First-principles data

(110) Co1 Os2 P6 surface (space group P1̄), spin-restricted by r2SCAN → specific surface energy 1.91 J m⁻²
(101̄) O6 S1 Sb2 surface (space group C2/c) by r2SCAN → ionization potential (IP) 6.46 eV